Simulation summary

α-B (R-3m), interstitial H by the study of a defect (r2SCAN, against HSE06's band edges) → formation energy of the defect with the Fermi level at mid-gap, under growth conditions that favour it 2.64 eV
Li-Ba-Pt compound Li2BaPt2 (I4/mmm), (1 0 3) surface by r2SCAN → work function 3.17 eV
Ni(pyrazine)2ZrF6 at +2% strain by the DFT code (rVV10) → free diameter of the channel bottleneck 3.17 Å, E_b(Xe) 49.0 kJ/mol
CaAuSb (P63/mmc) by PBE → formation energy from the elements -0.81 eV atom⁻¹